{"formula": "wolframite-type MgMoO4", "sg": "P2/c", "xc": "TM", "remark": "doubtful", "hole mass (harmonic mean over directions) [m_e]": 2.785}
{"formula": "CsClF6", "sg": "R-3", "case": "+0.8% biaxial strain in the (0001) plane", "xc": "LDA", "volume [Å³ per atom]": 15.6}
{"formula": "Ga4As3P", "sg": "P-43m, No. 215", "xc": "r²SCAN", "highest zone-centre vibration of the computed cell [cm⁻¹]": 341.6, "energy of mixing from GaP and GaAs in the F-43m structure [meV/atom]": 5.897}
{"formula": "La4AlGa3", "sg": "Cm", "case": "-2% biaxial strain in the (001) plane", "xc": "HSE06", "calculated band gap [eV]": 0.00}